Computed values

PdO2 [R-3m] by r²SCAN + SOC -> valence spin splitting 0.00 meV, valence spin splitting coefficient α 0.00 eV Å, conduction spin splitting 0.00 meV, conduction spin splitting coefficient α 0.00 eV Å
FrKTl2Cl8 [I-4] by r²SCAN + SOC -> valence spin splitting 70 meV, conduction spin splitting 0.00 meV
Rb5TaTl2As4 [Pnma] by r²SCAN + SOC -> valence spin splitting 0.00 meV, valence spin splitting coefficient α 0.00 eV Å, conduction spin splitting 0.00 meV, conduction spin splitting coefficient α 0.00 eV Å
α-PbO2-type magnesium fluoride by r²SCAN + SOC -> valence spin splitting 0.00 meV, valence spin splitting coefficient α 0.00 eV Å, conduction spin splitting 0.00 meV, conduction spin splitting coefficient α 0.00 eV Å
SrSn4Se5 [Immm] by r²SCAN + SOC -> valence spin splitting 0.00 meV, valence spin splitting coefficient α 0.00 eV Å, conduction spin splitting 0.00 meV, conduction spin splitting coefficient α 0.00 eV Å
C6H5N3OS [P21] by r²SCAN + SOC -> valence spin splitting 0.00 meV, conduction spin splitting 0.00 meV
C16H12FeO2Se [P-1] by r²SCAN + SOC -> valence spin splitting 0.00 meV, valence spin splitting coefficient α 0.00 eV Å, conduction spin splitting 0.00 meV, conduction spin splitting coefficient α 0.00 eV Å
BaZn3(BO3)2F2 [P-3] by r²SCAN + SOC -> valence spin splitting 0.00 meV, valence spin splitting coefficient α 0.00 eV Å, conduction spin splitting 0.00 meV, conduction spin splitting coefficient α 0.00 eV Å
1:2 ordered perovskite barium magnesium niobate by r²SCAN + SOC -> valence spin splitting 0.00 meV, valence spin splitting coefficient α 0.00 eV Å, conduction spin splitting 0.00 meV, conduction spin splitting coefficient α 0.00 eV Å
zinc tin arsenide [P-4m2] by r²SCAN + SOC -> valence spin splitting 0.00 meV, valence spin splitting coefficient α 0.83 eV Å, conduction spin splitting 0.00 meV, conduction spin splitting coefficient α 0.74 eV Å
Ba2CaB2S6 [C2/m] by r²SCAN + SOC -> valence spin splitting 0.00 meV, valence spin splitting coefficient α 0.00 eV Å, conduction spin splitting 0.00 meV, conduction spin splitting coefficient α 0.00 eV Å
AcBrF2 [Cmcm] by r²SCAN + SOC -> valence spin splitting 0.00 meV, valence spin splitting coefficient α 0.00 eV Å, conduction spin splitting 0.00 meV, conduction spin splitting coefficient α 0.00 eV Å